With DFT (r2SCAN), we obtain for zinc-site gold (site 2 of 3) in CaSc2Zn9 [C2/m] (1 out of 27) a DOS within ~0.4 eV of E_F of 0.537 states/eV per atom.

With hybrid DFT (HSE06), we obtain for neutral manganese on the chlorine site in MnN4H8Cl2 [C2/m] (30-site supercell) a mean outward relaxation of the nearest neighbours around the defect of -0.057 angstrom and a displacement d_max of the most displaced host atom of 0.189 angstrom.